DFT results

Calculations on CHOH on Cl/Mo(110) at an Cl precoverage of 8.9 atoms/nm² (surface cell area 1.12 nm²) with rev-vdW-DF2 (remark: this method missed its lab check on clean surfaces; an adsorbed state may be short-lived) yield a change in adsorption energy relative to the clean surface (positive = weaker binding) of 1.25 eV.
Calculations on an In atom (with a share of the trapped electrons; neighbours O at 2.15, 2.18 and 2.46 Å; nearest metal In at 2.81 Å; 2.0 Å from the defect) at an O vacancy (charge 0; the missing O was bonded to 2 In and 2 Zn; nearest metals In at 2.0 Å, In at 2.2 Å, Zn at 2.6 Å, Zn at 3.1 Å and In at 3.7 Å) in amorphous phase of In-Ga-Zn-O with 2:1:2 cation stoichiometry with HSE06 ΔSCF on r2SCAN geometries (remark: not checked against measurements; a learned potential made the glass; it may ionize in a larger cell) yield an In 3d core-level binding energy shift relative to the In average in the defect-free film of -0.67 eV.
Calculations on the band of the up-and-down vibration of H bonded to three Ru (mixed with the in-plane vibration of H bonded to three Ru; one mode per cell) at the reacting site before the step Me* + H* → CH4 (earlier: CH4 dissociates at a bond to H) on Ru(0001) (clean) (cell area 1.0 nm²) with rev-vdW-DF2 (remark: not checked against measurements) yield a per-cell infrared absorption intensity for light polarized normal to the surface of 0.1 km/mol.
Calculations on RuO4 adsorbed on a full inhibitor layer of 1,2,4-triazole (bound by triazole + NH2* → C2H2N3* + NH3; 3.4 per nm²), less one molecule per cell, on NH<sub>2</sub>/NH-terminated amorphous Si<sub>3</sub>N<sub>4</sub> (4.3 NH<sub>2</sub>/nm², 4.3 NH/nm²) (1.16 nm² supercell) with transition-state theory on optB88-vdW//r2SCAN+rVV10 (remark: not checked against measurements; one patch of a glass that a learned potential made; the slab has a lower form; with estimated vibrations) yield an Arrhenius E<sub>des</sub> for intact molecular desorption at 250 °C of 0.59 eV, a log10(k<sub>des</sub>/s⁻¹) for molecular desorption at 150 °C of 8.3, a log10(k<sub>des</sub>/s⁻¹) for molecular desorption at 250 °C of 9.7 and a log10(k<sub>des</sub>/s⁻¹) for molecular desorption at 350 °C of 10.6.
Calculations on a freestanding (100)-oriented rutile SnO<sub>2</sub> (P42/mnm) film 6 cation layers thick (2×1 supercell, 2 × (NH substituted for O) per 30 Å² cell on each surface) with r2SCAN+rVV10 (remark: not checked against measurements; sensitive to the arrangement of H) yield a d_1,2 (cation layers numbered from the higher-E<sub>vac</sub> surface) of 2.410 Å, a d_2,3 (cation layers numbered from the higher-E<sub>vac</sub> surface) of 2.379 Å, a d_3,4 (cation layers numbered from the higher-E<sub>vac</sub> surface) of 2.379 Å, a d_4,5 (cation layers numbered from the higher-E<sub>vac</sub> surface) of 2.381 Å and a d_5,6 (cation layers numbered from the higher-E<sub>vac</sub> surface) of 2.322 Å.
Calculations on In–As bond oxidation in In(OH)<sub>2</sub>(H<sub>2</sub>O)-AsH<sub>2</sub> (InAs model cluster) by aqueous HO<sub>2</sub>⁻ (extra explicit H2O: 3, etchant: 1 mol/L, reaction type: multistep oxidation) with LC-ωPBE-D3(BJ)/SMD//B3LYP-D4 (remark: this method missed its lab check; the metal has fewer neighbors than in many solids, so may react far more easily than its film; the metal may hold too few waters; ωB97M-V's barriers on metals are below measured ones) yield a free energy of activation ΔG<sub>act</sub> (25 °C, max. rise from reactants or any prior minimum) of 130.6 kJ/mol and a common logarithm of the transition-state theory (TST) rate per bond per second in 1 molar etchant at 25 °C of -10.1.
Calculations on SiMe2(NMe2)2 adsorbed on fluorinated monoclinic ZrO2(-111), with 18.0 F per nm² (0.75 intact molecules per nm²) with r2SCAN+rVV10 (remark: the surface is metastable, as it has a lower form; a bond of the surface opens) yield a slab deformation energy of 2.13 eV, an E<sub>def</sub>(adsorbate) of 0.72 eV, an adsorbate-surface interaction energy E<sub>int</sub> at the adsorbed geometry of -4.66 eV and a nonlocal dispersion component of E<sub>ads</sub> of -0.39 eV.
Calculations on interstitially incorporated Cu in amorphous W<sub>50</sub>Si<sub>20</sub>N<sub>30</sub> (relaxed from the largest voids, site-averaged) with r²SCAN (remark: a learned potential made the glass) yield a Cu Bader charge in the transition state for the lowest-barrier migration hop of -0.05 e, a Bader volume of Cu at the transition state of the easiest hop of 11.5 Å³, an atomic magnetic moment of Cu at the saddle of the minimum-barrier hop of 0.0 Bohr magnetons and a shortest interatomic distance to Cu at the saddle point of the minimum-barrier jump of 2.11 Å.
With LAK on r2SCAN geometries, we obtain for an O atom (bonded to 1 Ga and 3 Zn; 2.82 Å from the defect) at an O vacancy holding one H (charge +1; as H on metal; the missing O was bonded to 2 Ga and 1 Zn; nearest metals Ga at 1.7 Å, Ga at 1.9 Å, Zn at 2.0 Å, In at 3.2 Å and Zn at 3.4 Å) in amorphous phase of In-Ga-Zn-O with 1:1:2 cation stoichiometry (remark: such values missed their lab check; a learned potential made the glass) a ¹⁷O quadrupole coupling constant (C_Q) of 2.43 MHz.
With ωB97M-V//ωB97X-D3(BJ), we obtain for gaseous NiBr (name: nickel monobromide) (remark: not checked against measurements) a vertical IP of 9.03 eV.
With ωB97M-V//ωB97X-D3(BJ), we obtain for the gas-phase reaction RuO4 + Si(NH2)(OSiH3)3 → RuO3(OSi(OSiH3)3)(NH2) (second reactant: a molecular model of an amino group on oxide; surface modeled: silicon oxynitride) (remark: not checked against measurements; a species has a lower, rearranged form) a ΔH<sub>r</sub>(T = 298 K) of 35.6 kJ/mol, a Gibbs free energy change for the reaction at 100 °C and 1 bar of 106.2 kJ/mol, a Gibbs free energy change for the reaction at 200 °C and 1 bar of 125.5 kJ/mol, a Gibbs free energy change for the reaction at 300 °C and 1 bar of 144.5 kJ/mol and a Gibbs free energy change for the reaction at 400 °C and 1 bar of 163.5 kJ/mol.
Calculations on gaseous ReS2 (name: rhenium disulfide) with ωB97X-D3(BJ) yield a zero point energy (ZPE) of 0.079 eV.
With one-shot HSE06 on r2SCAN+rVV10 orbitals and geometries, we obtain for an m-Hf<sub>0.5</sub>Zr<sub>0.5</sub>O<sub>2</sub> (111) slab in vacuum (P21/c, 3 cation layers) (Hf and Zr planes interleaved one by one, at the film's relaxed in-plane lattice constants, as-cut reference areas, both faces bare) (remark: not checked against measurements; the k-mesh can miss a band edge) an ionisation potential averaged over the two faces of 7.97 eV, an electron affinity χ (two-surface average) of 2.34 eV and a calculated E<sub>g</sub> (counting any surface states) of 5.6 eV.
Calculations on Ce-doped tetragonal ZrO<sub>2</sub> (P42/nmc) with 6.25% of the cation sites substituted (epitaxially strained to the (111) plane of the polar phase at -1% biaxial strain, in its own lowest-energy orientation, single Zr<sub>30</sub>Ce<sub>2</sub>O<sub>64</sub> SQS) with LDA (remark: not checked against measurements) yield a mean electronic dielectric constant of 5.76.
Calculations on an N atom (bonded to 2 C and Si, and to Si of the surface; one of 2 alike) of intact adsorbed SiH(NMe2)3 on pristine p(2×2)-reconstructed Si(100) with buckled dimers (at a coverage of 0.85/nm²) with HSE06 ΔSCF on r2SCAN+rVV10 geometries (remark: not checked against measurements; at best metastable, as a reacted form is lower) yield a N 1s binding energy shift with respect to N bound to 2 C and one Si in gaseous tris(dimethylamino)silane of 2.20 eV.
With rev-vdW-DF2, we obtain for C<sub>2</sub>H<sub>4</sub>* + O* -> CH<sub>2</sub>CH* + OH* on Ir (111) a C-H separation at the saddle point for the dissociating bond of 1.37 Å, a d<sub>TS</sub>(H-O), forming bond of 1.24 Å, a magnitude of the imaginary vibrational wavenumber at the saddle point, slab kept rigid of 1464 1/cm, a total net Bader charge of the adsorbed species in the TS geometry of -0.69 e and a zero-point energy correction to the forward activation energy of -0.17 eV.
With LDA, we obtain for a 5-layer stack of BN in Ab Bc Ab Ca Ac stacking (stacking written from the bottom layer up, anion sites capitalized) (remark: not checked against measurements) a calculated E<sub>g</sub> of 4.0 eV.
With PBEsol, we obtain for a 4-atom Au cluster on bare GaN(10-10) (lowest form found, unreacted with the surface) (remark: the same calculation in r2SCAN+rVV10 missed its lab check; a larger cell may hold a lower, longer shape) an E<sub>b</sub>/n relative to isolated adatoms (positive = attractive) of 0.86 eV, an E<sub>detach</sub> (one atom to an isolated adatom) of 1.38 eV, a ΔE per atom relative to bulk metal of 0.76 eV, a binding energy per atom relative to free atoms (positive = bound) of 2.97 eV and a ΔE of fission into supported clusters of size 2 and 2 of 0.60 eV.
Calculations on (benzene)(1,3-cyclohexadiene)ruthenium adsorbed on OH-covered Cu<sub>2</sub>O(100) (5.6 bridging OH per nm²), a model for native Cu oxide (1.43 nm² supercell) with transition-state theory on HSE06-D3(BJ)//r2SCAN+rVV10 (remark: not checked against measurements) yield an Arrhenius E<sub>des</sub> for intact molecular desorption at 250 °C of 0.97 eV, a log10(k<sub>des</sub>/s⁻¹) for molecular desorption at 150 °C of 6.0, a log10(k<sub>des</sub>/s⁻¹) for molecular desorption at 250 °C of 8.2, a log10(k<sub>des</sub>/s⁻¹) for molecular desorption at 350 °C of 9.7 and a log10(k<sub>des</sub>/s⁻¹) for molecular desorption at 450 °C of 10.8.
With r²SCAN, we obtain for wurtzite Al<sub>0.75</sub>Sc<sub>0.25</sub>N with oxygen substituted on 6.25% of anion sites and a compensating cation-vacancy concentration of 2.08% of cation sites (film orientation (0001), +3% biaxial strain, Al<sub>35</sub>Sc<sub>12</sub>N<sub>45</sub>O<sub>3</sub> simulation cell, one quasi-random structure) (remark: not checked against measurements) a static dielectric tensor component ε<sub>11</sub> = ε<sub>22</sub> at constant strain (3 ∥ c) of 9.43 and an ε<sub>33</sub>^S (static) of 13.04.
With r2SCAN+rVV10, we obtain for a (100) slab in vacuum with 4 cation layers cleaved from bulk rock-salt MgO (space group Fm-3m) (clean surface) (remark: not checked against measurements; the k-mesh can miss a band edge) an electron affinity from the bulk CBM, averaged over both surfaces of -0.29 eV.
With r²SCAN, we obtain for an O atom (bonded to 1 In, 1 Ga and 1 Zn; 3.34 Å from the defect) at interstitial H (charge +1; as a hydroxyl; nearest metals Zn at 2.3 Å, Ga at 2.4 Å, Zn at 2.9 Å, Zn at 3.0 Å and In at 3.0 Å) in amorphous phase of In-Ga-Zn-O with 2:1:1 cation stoichiometry (remark: not checked against measurements; a learned potential made the glass; the structure isn't a minimum in HSE06; without the cell's charged background, about 0.2 eV higher per unit of positive charge; with the core hole its sign may differ) an O 1s XPS binding energy shift (initial-state approximation) referenced to the mean of all O sites in the defect-free film of -0.19 eV and an initial-state chemical shift of the O 1s XPS binding energy from the same atom's defect-free value of 0.09 eV.
With rev-vdW-DF2, we obtain for Ti(CH3CH(CH3)O)2N adsorbed on N/Ti-terminated TiN(100) a C–O bond distance in the adsorbate of 1.43 Å and a Ti–N bond distance in the adsorbate of 1.74 Å.
Calculations on the gas-phase dissociative electron attachment e⁻ + NbCl4(SMe) → NbCl3(SMe) + Cl⁻ with ωB97M-V//ωB97X-D3(BJ) (remark: not checked against measurements) yield an E<sub>th</sub> (thermochemical, 0 K) of -0.79 eV.